Calculations on Lu2Co2Al in Immm with r²SCAN yield a volume per atom of 17.5 Å³/atom.

Calculations on a K_Pb center in monoclinic Pb8Zr5Ti3O24 in Pm, No. 6 with the study of a defect (r²SCAN, against HSE06's band edges, with one trapped carrier's self-interaction removed) yield a mid-gap defect formation energy in the most favourable chemical-potential limit of -0.60 eV.